Calculated properties

a free-standing (100) film of 6 cation layers cut from polar orthorhombic (Pca21) HfO2, polar axis c, at +1.5% biaxial strain, bare / HSE06 on r2SCAN+rVV10 geometries (remark: not checked against measurements) / energy of the bulk counterpart under the same strain above the strain-free bulk P21/c phase: 91.4 meV per cation
vacancy-compensated Gd-doped Hf0.5Zr0.5O2 (monoclinic, P21/c) with 12.5% Gd on cation sites and 3.12% vacancies on O sites, film constrained in plane to the (001) net of the polar phase, biaxially strained by +2%, own lowest-energy orientation, alloy modeled by one Hf14Zr14Gd4O62 SQS / r2SCAN+rVV10 / average transverse effective charge Z*T of Gd: 3.99 e / average transverse effective charge Z*T of Hf: 5.12 e / average transverse effective charge Z*T of Zr: 5.19 e / average transverse effective charge Z*T of O: -2.59 e
polar orthorhombic Hf0.5Zr0.5O2 (space group 29) with a cation-site Ge fraction of 6.25%, biaxially strained (+1%) (111) film, one Hf15Zr15Ge2O64 special quasi-random supercell, monodomain state, direction 1 the long axis and direction 3 the polar axis, with P measured from fluorite / GGA-PBEsol (remark: not checked against measurements) / 33 component of the piezoelectric stress tensor e: -1.76 C m⁻² / 31 component of the piezoelectric stress tensor e: -2.71 C m⁻² / 32 component of the piezoelectric stress tensor e: -1.87 C m⁻² / 15 component of the piezoelectric stress tensor e: -0.55 C m⁻² / 24 component of the piezoelectric stress tensor e: 0.75 C m⁻²
wurtzite zinc oxide, As at the Zn position (AsZn), defects of charge +1 at 1×10²⁰ cm⁻³, no scattering by free electrons or holes, mean over crystal directions / PBEsol (partly with r2SCAN force constants) + T-matrix and Boltzmann transport (remark: the same calculation in r2SCAN missed its lab check on dopants that give free carriers; the defect's scattering is probably a little low; rough, as an atom is too loosely held to be harmonic; rough, as it relaxed to another structure than r2SCAN's; that move may be an artifact of one k-point) / lattice thermal conductivity suppression (1 − κL/κL,0) at 300 K: 62 % / 1/κ_defective − 1/κ_pristine at 300 K: 35 m K/kW
HfCl4 adsorbate on a clean amorphous InGaZnO4 substrate, non-dissociative adsorption, θ = 0.86 nm⁻² / r2SCAN+rVV10 (remark: one small patch, and a learned potential made the glass) / Bader net charge on the adsorbed molecule or its fragments: 0.03 e / vacuum energy level shift on adsorption: 0.40 eV
the reaction SiCl3I* → SiCl2I* + Cl* on Si-terminated hexagonal MoSi2(10-11) / harmonic transition-state theory on optB88-vdW//rev-vdW-DF2 (remark: the same calculation in rev-vdW-DF2 missed its lab check on barriers; the surface itself rearranges) / base-10 logarithm of the forward reaction rate constant in s⁻¹ at 200 °C: 3.9 / base-10 logarithm of the forward reaction rate constant in s⁻¹ at 300 °C: 5.4 / base-10 logarithm of the forward reaction rate constant in s⁻¹ at 400 °C: 6.5 / log10 of the backward rate constant in site⁻¹ s⁻¹ at 300 °C and unit coverages: -3.3 / log10 of the probability of reaction per surface impingement from the gas at 300 °C: -5.9
polar Pca2₁ phase of HfO2 with 6.25 cat.% In and compensating vacancies on 1.56% of O sites, 0 GPa, one Hf30In2O63 quasirandom supercell, spatially uniform +P to −P switching, cross-plane oxygen motion through Pbcm / HSE06 on r2SCAN+rVV10 geometries (remark: not checked against measurements) / energy barrier for polarization reversal: 205.9 meV per formula unit
one Co atom on free-standing pristine monolayer 1H-WSe2, at 4% biaxial tension / RPBE on r2SCAN+rVV10 geometries (remark: not checked against measurements) / ΔE‡ for passage through the sheet from the most stable site: 0.90 eV
the gas-phase ligand exchange Si(CH3)3(N(CH3)2) + Zn(C2H5)2 → Si(CH2CH3)(CH3)2(N(CH3)2) + Zn(C2H5)(CH3) / transition-state theory with Eckart tunneling on ωB97M-V//ωB97X-D3(BJ) (remark: not checked against measurements) / decadic logarithm of the reaction rate constant in cm³ per molecule per second at 100 °C in the high-pressure limit: -39.4 / decadic logarithm of the reaction rate constant in cm³ per molecule per second at 200 °C in the high-pressure limit: -34.8 / decadic logarithm of the reaction rate constant in cm³ per molecule per second at 300 °C in the high-pressure limit: -31.7 / decadic logarithm of the reaction rate constant in cm³ per molecule per second at 400 °C in the high-pressure limit: -29.6
clean (110) facet of W, reaction [CH3O3S]* + MoCl5 → Cl* + [CH3O3S]MoCl4* at a full inhibitor layer of methanesulfonic acid (bound by MeSO3H → CH3SO3* + ½ H2; 6.1 per nm²), supercell area 1.48 nm², p_gas = 10 Pa / transition-state theory on optB88-vdW//r2SCAN+rVV10 (remark: not checked against measurements; each molecule is taken to wait as the bound ion; from a constrained structure, not a true saddle; the adsorbed precursor is ionized, so this holds only at about one per cell; with estimated vibrations) / Arrhenius activation energy referenced to the adsorbed state at 400 °C: 4.60 eV / log10 of the first-order rate constant for reaction of the adsorbed species, in s⁻¹, at 400 °C: -23.1
AlF2 adsorbate on the Al/Co-terminated CoAl(110) facet / RPBE//rev-vdW-DF2 (remark: the same calculation in rev-vdW-DF2 missed its lab check) / E_form (ref. Al(s), HF(g), H2(g)): -3.60 eV
wurtzite gallium nitride, B interstitial defect (B_i) / r2SCAN with HSE06 band edges (remark: a lower state may be missing; a charge may not be stable; such peaks were too low in GaN) / PL peak position for radiative hole capture by the 0 charge state: 1.69 eV
indium gallium oxide (amorphous, 1 In per 5 Ga), Ga atom (neighbours O at 1.81, 1.84, 1.85 and 1.86 Å; nearest metal Ga at 2.84 Å; 2.88 Å from the defect) at interstitial H (charge 0; as unbonded H; nearest metals Ga at 2.2 Å, Ga at 2.9 Å, Ga at 3.0 Å, Ga at 3.1 Å and Ga at 3.1 Å) / LAK on r2SCAN geometries (remark: a learned potential made the glass; the isotropic part lacks core polarization; this form is never the stable one in HSE06) / Fermi contact term of the ⁶⁹Ga nucleus: -22.7 MHz / principal ⁶⁹Ga hyperfine coupling constant of smallest magnitude: -21.4 MHz / principal ⁶⁹Ga hyperfine coupling constant of intermediate magnitude: -23.0 MHz / principal value of A(⁶⁹Ga) with the largest magnitude: -23.8 MHz
Zr2Al2O7 (amorphous), reaction Al-O + H2O → Al-OH + H-O of one molecule with one Al-O bond, attack at Al with 5 O nearest neighbors, breaking a typical 1.81 Å bond to O, which has 1 Al and 2 Zr neighbors and bond angles of 112° and 133° with that bond / r2SCAN on r2SCAN+rVV10 geometries (remark: the same calculation in r2SCAN+rVV10 missed its lab check on reaction energies; a learned potential made the glass; other bonds change too; the search is unsure in glasses with a metal; the attacked bond doesn't fully break) / reaction energy relative to the gas-phase molecule and the pristine glass (negative = exothermic): 0.93 eV
IrIn2 (Fddd), r2SCAN-relaxed structure, a < b < c / LAK + Boltzmann transport with a constant mean free path (remark: the same calculation in r2SCAN missed its lab check) / ordinary Hall coefficient R0 at 295 K in a weak field parallel to a (negative for electron-like carriers): -1.31 ×10⁻¹⁰ m³/C / ordinary low-field Hall coefficient RH for B ∥ b at 295 K (negative for electrons): 4.25 ×10⁻¹⁰ m³/C / low-field ordinary RH (295 K, H ∥ c): 0.241 ×10⁻¹⁰ m³/C / direction-averaged initial slope dρ_H/dB of the ordinary Hall resistivity at 295 K (negative if electron-like): 1.06 ×10⁻¹⁰ m³/C
Nb-doped Janus 2H-MoSSe monolayer, Nb on the Mo sublattice, free-standing / HSE (remark: such sites, shapes and spins missed their lab check) / nearest-neighbour Nb–S distance in charge state +1: 2.42 Å / Bader charge on Nb (q = +1): 1.66 e / total spin magnetisation (q = 0): 1 μ_B / nearest-neighbour Nb–S distance in charge state 0: 2.41 Å / Bader charge on Nb (q = 0): 1.64 e / total spin magnetisation (q = -1): 0.0 μ_B
N/Ru(10-11) adlayer system with atomic N, slab cell with a surface area of 0.93 nm² / r2SCAN+rVV10//rev-vdW-DF2 (remark: the surface itself rearranges) / average formation energy per adsorbate at a coverage of 15.1 nm⁻², relative to gas-phase N2: -0.03 eV / average formation energy per adsorbate at a coverage of 16.2 nm⁻², relative to gas-phase N2: 0.09 eV
oxygen vacancy in TiN(001)/m-HfO2(010)/TiN(001) stack with 3.7 extra O atoms per nm², within the monoclinic HfO2 layer, d = 4.3 Å from the electrode's outermost plane, interface 1, 4 Hf neighbours, 9.4×10¹³ cm^-2 / HSE (remark: one site in one model) / number of electrons the electrode gains from the defect, from Bader analysis: 1.06 / shortest Hf–Hf interatomic distance across the vacancy: 3.75 Å
Ca3Pd2 (R-3), cell and coordinates from the r²SCAN meta-GGA / GGA-PBEsol / ⟨vF⟩: 4.39 ×10⁵ m/s
fluorinated α-Al2O3(0001) with 15.3 F/nm², reaction Al* + 3 F* + PMe3(g) → Al vacancy + AlF3(PMe3)(g) at a top Al atom (originally bonded to 3 O and 3 F), 1.37 nm² slab cell / r2SCAN+rVV10 (remark: not checked against measurements) / ΔE_rxn per atom removed (overall reaction): 3.18 eV
the aqueous cleavage of the Si-O bond of Si(OSiH3)2(OH)-OH (a cluster model of SiO2) by HF2⁻, 3 further explicit waters, etchant at 1 mol/L, associative path / ωB97M-V/SMD//B3LYP-D4 (remark: this method missed its lab check) / gas-phase electronic term ΔE‡_gas of the Gibbs energy of activation at 25 °C: -97.3 kJ/mol / continuum solvation term of the activation Gibbs energy ΔG‡ at 25 °C: 70.9 kJ/mol / ΔZPE‡ at 25 °C: 14.9 kJ/mol / thermal enthalpy contribution to the Gibbs free energy of activation at 25 °C: -3.4 kJ/mol / −TΔ‡S (25 °C): 64.1 kJ/mol
breakdown of CH2C already adsorbed on Al/Sc-terminated Al3Sc(111) into CH2* and adsorbed C / rev-vdW-DF2 (remark: this method missed its lab check) / activation barrier relative to the adsorbed reactant: 1.68 eV
polar orthorhombic Hf0.5Zr0.5O2 (space group 29) with a cation-site Ce fraction of 3.12%, zero stress, one Zr16Hf15CeO64 special quasirandom structure (SQS) / r2SCAN+rVV10 / Ce effective coordination number: 6.7 / mean bond length at Ce sites: 2.259 Å / Hf effective coordination number: 6.8 / mean bond length at Hf sites: 2.135 Å / Zr effective coordination number: 6.8 / mean bond length at Zr sites: 2.146 Å
gaseous In(NCO), name: (isocyanato)indium / CCSD(T)//ωB97X-D3(BJ) (remark: not checked against measurements) / IE_v: 9.72 eV / adiabatic IE: 9.35 eV / EA (vertical): 0.52 eV / electron affinity (adiabatic): 0.64 eV / anion vertical detachment energy: 0.73 eV